Formula, Space group, System, Method, Remark, Result
indium gallium zinc oxide, -, "knocked-on oxygen atom, Ga/Zn-ordered layered cell with b shortest and c longest, coordinated by 3 In and 1 Zn, 182-atom cell, 0 K, kick tilted about 3° from [100], 60° off the closest bond direction, missing the In atom 3.9 Å downrange by 0.9 Å", r²SCAN molecular dynamics, not checked against measurements; may depend on the k-points and the cell's size, "E_stored (relaxed defects, E_PKA = 14.3 eV) 6.14 eV"
GaN, P63mc, "recoiling N atom, wurtzite structure, bonded to 4 Ga, 192-atom cell at 0 K, kicked along [-0.79 -0.21 1 -0.34], 40° from pointing at a bonded neighbour, on a line that passes 1.2 Å from the Ga atom 1.5 Å ahead, one trajectory after a recoil of 42.8 eV", PBEsol on r²SCAN geometries, not checked against measurements, stored energy of the relaxed damage 7.27 eV
WS2, -, "recoiling W atom, 2H polytype, bonded to 6 S, 150-atom cell at 0 K, at r2SCAN+rVV10's lattice, kicked along [1 -0.71 -0.29 -0.73], 24° from pointing at a bonded neighbour, on a line that passes 1.0 Å from the S atom 2.2 Å ahead, one trajectory after a recoil of 18.8 eV", r²SCAN, not checked against measurements, stored energy of the relaxed damage 9.56 eV
disilicon dinitride oxide, -, "knocked-on silicon atom, sinoite structure (c < b < a), 3 N and 1 O neighbours, 200-atom cell, 0 K, knock-on about 3° from [010], 31° from a bonded-neighbour direction, line of flight 0.9 Å from the N atom 1.5 Å ahead, one 51.4 eV recoil event", HSE06 on r²SCAN geometries, not checked against measurements, stored energy of the relaxed damage 14.20 eV
As2GaIn, -, "knocked-on arsenic atom, single 13.1 eV PKA trajectory in CuAu-ordered zinc blende, 144-atom cell, T = 0 K, struck atom bonded to 2 Ga and 2 In, kick [1 -0.47 -0.69] at 56° from the nearest bond, line passing 1.2 Å from the In atom 4.8 Å ahead", r²SCAN, not checked against measurements, stored energy of the relaxed damage 6.19 eV
tungsten(IV) selenide, -, "knocked-on tungsten atom, 2H phase, CN = 6 (Se), 150-atom supercell, T = 0 K, r2SCAN+rVV10 lattice parameters, v₀ ∥ [-1 0.52 0.48 0.11], 36° from a bond axis, miss distance 0.9 Å to the W atom 3.2 Å ahead, single MD trajectory, 51.4 eV PKA", HSE06 on r²SCAN geometries, not checked against measurements, stored energy of the relaxed damage 6.91 eV
boron nitride, -, "knocked-on nitrogen atom, hexagonal BN structure, atom with 3 B neighbours, 192 atoms at 0 K, lattice from r2SCAN+rVV10, recoil direction [0.76 -1 0.24 -0.22] (24° from a bond), passing 0.6 Å from the B atom 1.3 Å along the path", r²SCAN molecular dynamics, not checked against measurements, "E_stored (relaxed defects, E_PKA = 32.6 eV) 9.33 eV; E_stored (relaxed defects, E_PKA = 35.7 eV) 9.30 eV"
aluminium arsenide, "F-43m, #216", "knocked-on aluminum atom, one 10.9 eV recoil event along [0.27 -0.77 1] in a 144-atom cell at 0 K, 4-fold coordinated by As, launched 48° from the vector to a bonded neighbour, initial line of flight passing 1.0 Å from the Al atom 3.9 Å ahead", RPBE on r²SCAN geometries, not checked against measurements, stored energy of the relaxed damage 4.70 eV